Calculated properties

| formula | space group | system | theory | remark | computed VBM–CBM gap [eV] |
|---|---|---|---|---|---|
| Ti-Mo compound TiMo$_{2}$ | - | thin (110)-oriented layer, ~11 Å thick, outermost Ti replaced by Ta | optB88-vdW | - | 0.00 |
| Ni-Ag-Cu compound NiAgCu$_{2}$ | I4/mmm | (100) surface, 5.6 Å thick | TM | - | 0.00 |
| MoVS3Se | Cm | sheet, 1 layer | HSE06+D3(BJ) | - | 0.00 |
| Zn$_{3}$Hg$_{2}$S$_{4}$Se | I$\bar{4}$m2 | (100) surface, 7.9 Å thick | HISS+SOC | - | 2.56 |
| ZnHgSeTe | P3m1 | - | hybrid DFT (HSE06) | - | 0.17 |
| Fe$_{2}$Zr$_{2}$Sc$_{2}$SiGe$_{3}$ | Cm | - | hybrid DFT (HSE06) | - | 0.00 |
| BaSnGe | P2/c | - | vdW-DF2 | - | 0.00 |
| ordered Sr$_{0.25}$Ca$_{0.75}$Se | Imma | - | PBEsol+D3(BJ) | - | 2.02 |
| GaInMn$_{2}$La$_{6}$S$_{14}$ | P3 | - | hybrid DFT (HSE06) | not the ground state | 2.85 |
| Ti5Mo | P-1 | (001) surface, 13.2 Å film | WC | - | 0.00 |
| ordered Nb$_{3}$Mo$_{0.5}$W$_{0.5}$ | Cmmm | - | DFT (r2SCAN) | - | 0.00 |
| Al7GaN4P4 | P1 | - | hybrid DFT (HSE06) | - | 0.96 |
| Ca-Pt-Cd compound Ca$_{2}$Pt$_{2}$Cd | Immm | (010) surface, 8.7 Å thick | hybrid DFT (HSE06) | - | 0.00 |
| InMnGaF6 | P312 | (11-20) surface, 10.9 Å film | hybrid DFT (HSE06) | - | 4.67 |
| Nb2IrPd | P4/mmm | (110) surface, 7.9 Å film | hybrid DFT (HSE06) | - | 0.00 |
| Hf-Pd-Zn compound HfPdZn$_{4}$ | P4/mmm | - | HISS | - | 0.00 |